Calculated properties

HISS gives the point defect Ge(Zn) in zincblende zinc monosulfide (M_tot = 0 μ_B at q = +2, M_tot = 1 μ_B at q = +1) (remark: such values missed their lab check) a vertical photoluminescence energy for electron capture at charge +2 of 0.94 eV, a vertical optical ionization energy, electron to the conduction band, initial charge state +1 of 2.77 eV, an E_em^vert (h⁺ capture, initial q = +1) of 1.15 eV and a vertical optical ionization energy, hole to the valence band, initial charge state +2 of 2.98 eV. RPBE//rev-vdW-DF2 gives the reaction MoF6* + B* → MoF5* + BF* on Mo(321) precovered with 16.2 B per nm² (periodic surface cell of 1.11 square nanometres) (remark: the search may have missed a lower arrangement of the layer) a reaction barrier referenced to the separately adsorbed reactants of 1.17 eV. rev-vdW-DF2//r2SCAN+rVV10 predicts that the reaction Zr(hfac)2* + F* + Hhfac(g) → Zr(hfac)3* + HF(g) at a top Zr atom (originally bonded to 6 F; already out on the surface, 6.4 Å from its lattice site) on fluorinated monoclinic ZrO2(-111), with 18.0 F per nm² (in a rebuilt form of the surface, 1.33 nm² cell) (remark: not checked against measurements; crowded by its periodic images; the surface has many rebuilt forms, and lower ones may exist; the surface is metastable, as it has a lower form) has a ligand-uptake reaction energy of 0.26 eV. r2SCAN on HSE06 geometries gives the La(Al)-Y(Al) associate in sapphire (aluminum(III) oxide) (charge +1, spin 1/2, about C1 symmetry, nucleus: O with 3 Al at 1.87 to 1.97 Å, 1 O at 2.12 Å and 1 Y at 2.51 Å, with the most spin) a ¹⁷O quadrupole coupling constant of -6.00 MHz and a Voronoi spin population of the atom of 0.419 electrons. r2SCAN+rVV10 on rev-vdW-DF2 geometries gives an ordered monolayer of the amine C8H19N (R-NH2 → RNH2*, R = octyl) on pristine Au(111) (remark: this kind of calculation missed its lab check; without the herringbone reconstruction; at one density or more, not every molecule is bonded to the surface) a molecular areal density of lowest energy per molecule (candidates 3.92, 4.58 and 5.49) of 3.92 molecules/nm². ωB97M-V//ωB97X-D3(BJ) predicts that the ligand-exchange reaction SiH3N(CH3)2(g) + In(CH3)3(g) → SiH2(CH3)(N(CH3)2)(g) + InH(CH3)2(g) has an Eckart tunnelling factor κ at 100 °C for the highest TS of 1, an Eckart tunnelling factor κ at 200 °C for the highest TS of 1, an Eckart tunnelling factor κ at 300 °C for the highest TS of 1 and an Eckart tunnelling factor κ at 400 °C for the highest TS of 1. r²SCAN gives N on O's site with added H near the interface of amorphous SiO2 on amorphous InGaZnO4 (model 2) (3.5 Å into the amorphous InGaZnO4 from interface 2) (remark: one site in one model; not checked against measurements) a passivation reaction energy at the midgap Fermi level of amorphous InGaZnO4, chemical potential set by H2 molecules (negative if exothermic) of -2.08 eV. LAK on r2SCAN geometries gives a Ga atom (bonded to 4 O at 1.85 to 1.88 Å) in amorphous oxide of Ga and Zn in the atomic ratio 5:1 (no defects, quench #6) (remark: such values missed their lab check; a learned potential made the glass) a ⁷¹Ga QCC (C_Q) of 13.5 MHz. r²SCAN predicts that the Mg(C)-H(i) associate in cubic diamond (carbon) (charge -1, Cs symmetry, local vibrational mode: the 4th highest of 4, mostly of atoms other than the defect's H and Mg) (remark: may depend on the cell's size and k-points) has a ν_harm of 1374 cm⁻¹. r²SCAN gives Al substitution for Si at the (101) TB of C54 TiSi2 (substituted atom: Si, distance to boundary plane: 2.0 Å, area per solute: 0.80 nm², axis convention: a < b < c) (remark: not checked against measurements) a segregation energy from substitutional solution in the TiSi2 bulk (negative when the solute is bound) of -0.19 eV. G₀W₀@r2SCAN + r2SCAN relaxation energies predicts that the point defect Ce(Sr) in tausonite (strontium titanium trioxide) (remark: less sure for a partly filled d or f shell; the host's gap is unsure; a doubtful quasiparticle; not converged with the cell's size; not checked against measurements) has a (2+/+) defect level above the top of the valence band of 1.56 eV. RPBE at r2SCAN's lattice gives the Be(Ga)-Ga(As) associate in zincblende gallium monoarsenide (-1 charge state, C_3v configuration) a Be–As separation averaged over 3 neighbours of the defect's beryllium atom (64-site supercell, single-k-point sampling) of 2.202 Å.